Calculated properties

Compound	Case	Functional	Remark	d(Ir–C) at the transition state for the bond being cleaved [angstrom]	Transition-state imaginary-mode wavenumber with immobile slab atoms, sign dropped [cm^-1]	net adsorbate charge at the transition state from Bader analysis [e]	ZPE correction to the forward barrier [eV]
reaction Ir(C2H4)2(Cp)* → Ir(C2H4)(Cp)* + C2H4* on Ir(211) precovered with 4.4 CO per nm²	surface cell area 1.82 nm²	rev-vdW-DF2	the barrier may be far too high, as the path may not begin at the reactant's lowest pose	2.48	147	-0.03	0.09